Simulation summary

HfZrSe2Te2 [P3m1], Sc substituting for Zr (site 1 of 2), 1 in 6
functional: HSE06+D3(BJ)
average DOS within approximately ±0.4 eV of the Fermi level: 0.136 states/eV per atom

Sr2CaAu2 [P4/mbm, No. 127], tantalum incorporated on the calcium sublattice (TaCa), sublattice concentration 1/6
functional: vdW-DF3-opt2
average DOS within approximately ±0.4 eV of the Fermi level: 0.674 states/eV per atom